Simulation summary

a free-standing (101) film of 5 cation layers cut from tetragonal (P42/nmc) HfO2, indexed on a 3.6 × 3.6 × 5.2 Å cell, at -1.5% biaxial strain, bare | r2SCAN+rVV10 (remark: not checked against measurements) | average cation Bader charge in cation layer 1 from the surface (averaged over both surfaces): 2.67 e | average cation Bader charge in cation layer 2 from the surface (averaged over both surfaces): 2.68 e | average cation Bader charge in cation layer 3 from the surface (averaged over both surfaces): 2.68 e
unsupported 6-cation-layer Hf₀.₅Zr₀.₅O₂ (010) slab cleaved from the monoclinic P21/c phase, Hf and Zr in alternate planes, with 1 × (O added as a peroxide) on each face per 27 Å² cell | r2SCAN+rVV10 (remark: not checked against measurements) | average cation Bader charge in cation layer 1 from the surface (averaged over both surfaces): 2.62 e | average cation Bader charge in cation layer 2 from the surface (averaged over both surfaces): 2.66 e | average cation Bader charge in cation layer 3 from the surface (averaged over both surfaces): 2.66 e
freestanding (010)-oriented antipolar Pbca ZrO₂ thin film with a thickness of 8 cation layers, indexed on a 10.1 × 5.3 × 5.1 Å cell, bare | r2SCAN+rVV10 (remark: not checked against measurements) | average cation Bader charge in cation layer 1 from the surface (averaged over both surfaces): 2.59 e | average cation Bader charge in cation layer 2 from the surface (averaged over both surfaces): 2.67 e | average cation Bader charge in cation layer 3 from the surface (averaged over both surfaces): 2.68 e | average cation Bader charge in cation layer 4 from the surface (averaged over both surfaces): 2.68 e
substrate-free film of 10 cation layers cut parallel to (001) from crystalline TiO₂ of the α-PbO₂ structure type (Pbcn), indexed on a 4.5 × 5.5 × 4.9 Å cell, bare | r2SCAN+rVV10 (remark: not checked against measurements) | average cation Bader charge in cation layer 1 from the surface (averaged over both surfaces): 2.29 e | average cation Bader charge in cation layer 2 from the surface (averaged over both surfaces): 2.35 e | average cation Bader charge in cation layer 3 from the surface (averaged over both surfaces): 2.35 e | average cation Bader charge in cation layer 4 from the surface (averaged over both surfaces): 2.35 e | average cation Bader charge in cation layer 5 from the surface (averaged over both surfaces): 2.35 e
freestanding (2̄01)-oriented film of θ-phase Al₂O₃ (C2/m, 10 cation layers thick), indexed on a 11.8 × 2.9 × 5.6 Å cell, bare | r2SCAN+rVV10 (remark: not checked against measurements) | average cation Bader charge in cation layer 1 from the surface (averaged over both surfaces): 2.49 e | average cation Bader charge in cation layer 2 from the surface (averaged over both surfaces): 2.50 e | average cation Bader charge in cation layer 3 from the surface (averaged over both surfaces): 2.50 e | average cation Bader charge in cation layer 4 from the surface (averaged over both surfaces): 2.50 e | average cation Bader charge in cation layer 5 from the surface (averaged over both surfaces): 2.50 e
unsupported (001) thin film of β-phase (C2/m) Ga₂O₃ with a thickness of 3 cation layers, indexed on a 12.2 × 3.0 × 5.8 Å cell, bare | r2SCAN+rVV10 (remark: not checked against measurements; it may have no barrier to the lower form; only metastable) | layer-averaged cation Bader charge (cation layer 1, numbered from the side with the higher vacuum level): 1.90 e | layer-averaged cation Bader charge (cation layer 2, numbered from the side with the higher vacuum level): 1.94 e | layer-averaged cation Bader charge (cation layer 3, numbered from the side with the higher vacuum level): 1.89 e